Computed values

[rev-vdW-DF2] Ru(10-15) with adsorbed CCHCH(O)CC (remark: this method missed its lab check): formation energy (against CH4(g), H2O(g) and H2(g)) = 4.97 eV
[r²SCAN+rVV10//rev-vdW-DF2] MoF adsorbed on Mo(110) precovered with 6.2 I per nm², 1.12 nm² cell (remark: the same calculation in rev-vdW-DF2 missed its lab check on clean surfaces): formation energy (against Mo(s), HF(g) and H2(g)) = 0.22 eV, change in adsorption energy from the clean surface (positive if weaker) = 0.64 eV